DFT results

single gas-phase pair of neutral C and La atoms, head-on approach along the lowest potential curve found, at the stated c.m. energy
functional: scalar-relativistic ωB97M-V
remark: not checked against measurements
distance of closest approach (at 1 eV): 1.437 Å
distance of closest approach (at 3 eV): 1.388 Å
distance of closest approach (at 10 eV): 1.277 Å
distance of closest approach (at 30 eV): 1.115 Å
distance of closest approach (at 100 eV): 0.884 Å
distance of closest approach (at 300 eV): 0.652 Å

single gas-phase pair of neutral As and Tl atoms, head-on approach along the lowest potential curve found, at the stated c.m. energy
functional: scalar-relativistic PBE0
remark: not checked against measurements
distance of closest approach (at 300 eV): 0.938 Å
distance of closest approach (at 1000 eV): 0.695 Å
distance of closest approach (at 3000 eV): 0.510 Å

an isolated pair of neutral Fe and Kr atoms, lowest electronic state found, head-on collision, by centre-of-mass energy
functional: scalar-relativistic LDA
remark: not checked against measurements
distance of closest approach (at 1000 eV): 0.571 Å
distance of closest approach (at 3000 eV): 0.3959 Å

an isolated pair of neutral I and Hg atoms, lowest electronic state found, head-on collision, by centre-of-mass energy
functional: scalar-relativistic LDA
remark: not checked against measurements
distance of closest approach (at 1 eV): 2.148 Å
distance of closest approach (at 3 eV): 2.024 Å
distance of closest approach (at 10 eV): 1.810 Å
distance of closest approach (at 30 eV): 1.569 Å
distance of closest approach (at 100 eV): 1.287 Å
distance of closest approach (at 300 eV): 1.038 Å

single gas-phase pair of neutral Se and Hf atoms, head-on approach along the lowest potential curve found, at the stated c.m. energy
functional: scalar-relativistic Hartree-Fock
remark: not checked against measurements
distance of closest approach (at 1000 eV): 0.670 Å
distance of closest approach (at 3000 eV): 0.4945 Å

single gas-phase pair of neutral Se and Xe atoms, head-on approach along the lowest potential curve found, at the stated c.m. energy
functional: scalar-relativistic ωB97M-V
remark: not checked against measurements
distance of closest approach (at 1000 eV): 0.681 Å
distance of closest approach (at 3000 eV): 0.4781 Å

single gas-phase pair of neutral Sb and La atoms, head-on approach along the lowest potential curve found, at the stated c.m. energy
functional: scalar-relativistic LDA
remark: not checked against measurements
distance of closest approach (at 1 eV): 2.095 Å
distance of closest approach (at 3 eV): 2.022 Å
distance of closest approach (at 10 eV): 1.854 Å
distance of closest approach (at 30 eV): 1.612 Å
distance of closest approach (at 100 eV): 1.294 Å
distance of closest approach (at 300 eV): 1.010 Å

an isolated pair of neutral Nb and Mo atoms, lowest electronic state found, head-on collision, by centre-of-mass energy
functional: scalar-relativistic ωB97M-V
remark: not checked against measurements
distance of closest approach (at 1000 eV): 0.666 Å
distance of closest approach (at 3000 eV): 0.4729 Å

single gas-phase pair of neutral Nb and Ru atoms, head-on approach along the lowest potential curve found, at the stated c.m. energy
functional: scalar-relativistic r²SCAN
remark: not checked against measurements
distance of closest approach (at 1000 eV): 0.675 Å
distance of closest approach (at 3000 eV): 0.4782 Å

single gas-phase pair of neutral Ag and Hf atoms, head-on approach along the lowest potential curve found, at the stated c.m. energy
functional: scalar-relativistic CCSD(T)
remark: not checked against measurements
distance of closest approach (at 300 eV): 0.953 Å

an isolated pair of neutral V and Au atoms, lowest electronic state found, head-on collision, by centre-of-mass energy
functional: scalar-relativistic CCSD(T)
remark: not checked against measurements; less sure, as one determinant describes the pair poorly
distance of closest approach (at 10 eV): 1.585 Å

an isolated pair of neutral Sc and I atoms, lowest electronic state found, head-on collision, by centre-of-mass energy
functional: scalar-relativistic ωB97M-V
remark: not checked against measurements
distance of closest approach (at 1 eV): 1.999 Å
distance of closest approach (at 3 eV): 1.912 Å
distance of closest approach (at 10 eV): 1.729 Å
distance of closest approach (at 30 eV): 1.483 Å
distance of closest approach (at 100 eV): 1.160 Å
distance of closest approach (at 300 eV): 0.872 Å

an isolated pair of neutral Cd and La atoms, lowest electronic state found, head-on collision, by centre-of-mass energy
functional: scalar-relativistic PBE0
remark: not checked against measurements
distance of closest approach (at 1 eV): 2.437 Å
distance of closest approach (at 3 eV): 2.209 Å
distance of closest approach (at 10 eV): 1.885 Å
distance of closest approach (at 30 eV): 1.569 Å
distance of closest approach (at 100 eV): 1.244 Å
distance of closest approach (at 300 eV): 0.989 Å

single gas-phase pair of neutral Kr and La atoms, head-on approach along the lowest potential curve found, at the stated c.m. energy
functional: scalar-relativistic Hartree-Fock
remark: not checked against measurements
distance of closest approach (at 1000 eV): 0.698 Å
distance of closest approach (at 3000 eV): 0.4917 Å

single gas-phase pair of neutral Sb and Ba atoms, head-on approach along the lowest potential curve found, at the stated c.m. energy
functional: scalar-relativistic MP2
remark: not checked against measurements
distance of closest approach (at 1000 eV): 0.748 Å
distance of closest approach (at 3000 eV): 0.537 Å

single gas-phase pair of neutral He and Nb atoms, head-on approach along the lowest potential curve found, at the stated c.m. energy
functional: scalar-relativistic MP2
remark: not checked against measurements
distance of closest approach (at 1000 eV): 0.2591 Å
distance of closest approach (at 3000 eV): 0.1461 Å

single gas-phase pair of neutral Se and Ir atoms, head-on approach along the lowest potential curve found, at the stated c.m. energy
functional: scalar-relativistic PBE0
remark: not checked against measurements
distance of closest approach (at 300 eV): 0.921 Å
distance of closest approach (at 1000 eV): 0.682 Å
distance of closest approach (at 3000 eV): 0.505 Å

an isolated pair of neutral Li and Mg atoms, lowest electronic state found, head-on collision, by centre-of-mass energy
functional: scalar-relativistic ωB97M-V
remark: not checked against measurements
distance of closest approach (at 1000 eV): 0.1892 Å
distance of closest approach (at 3000 eV): 0.0980 Å

single gas-phase pair of neutral Rh and Ba atoms, head-on approach along the lowest potential curve found, at the stated c.m. energy
functional: scalar-relativistic PBE0
remark: not checked against measurements
distance of closest approach (at 1000 eV): 0.720 Å
distance of closest approach (at 3000 eV): 0.521 Å

an isolated pair of neutral Br and W atoms, lowest electronic state found, head-on collision, by centre-of-mass energy
functional: scalar-relativistic PBE0
remark: not checked against measurements; lacks spin-orbit coupling, which matters here
distance of closest approach (at 1 eV): 1.868 Å
distance of closest approach (at 3 eV): 1.799 Å
distance of closest approach (at 10 eV): 1.642 Å
distance of closest approach (at 30 eV): 1.434 Å
distance of closest approach (at 100 eV): 1.166 Å

single gas-phase pair of neutral Mn and Cs atoms, head-on approach along the lowest potential curve found, at the stated c.m. energy
functional: scalar-relativistic ωB97M-V
remark: not checked against measurements
distance of closest approach (at 1000 eV): 0.621 Å
distance of closest approach (at 3000 eV): 0.4449 Å

system of two uncharged Si atoms in free space, head-on approach along the lowest potential curve found, at the stated c.m. energy
functional: scalar-relativistic r²SCAN
remark: not checked against measurements
distance of closest approach (at 1 eV): 1.628 Å
distance of closest approach (at 3 eV): 1.548 Å
distance of closest approach (at 10 eV): 1.377 Å
distance of closest approach (at 30 eV): 1.137 Å
distance of closest approach (at 100 eV): 0.834 Å
distance of closest approach (at 300 eV): 0.606 Å

an isolated pair of neutral Ru and Cs atoms, lowest electronic state found, head-on collision, by centre-of-mass energy
functional: scalar-relativistic r²SCAN
remark: not checked against measurements
distance of closest approach (at 1 eV): 2.014 Å
distance of closest approach (at 3 eV): 1.897 Å
distance of closest approach (at 10 eV): 1.712 Å
distance of closest approach (at 30 eV): 1.495 Å
distance of closest approach (at 100 eV): 1.226 Å
distance of closest approach (at 300 eV): 0.978 Å

single gas-phase pair of neutral Te and Ir atoms, head-on approach along the lowest potential curve found, at the stated c.m. energy
functional: scalar-relativistic PBE0
remark: not checked against measurements
distance of closest approach (at 300 eV): 1.013 Å
distance of closest approach (at 1000 eV): 0.760 Å
distance of closest approach (at 3000 eV): 0.560 Å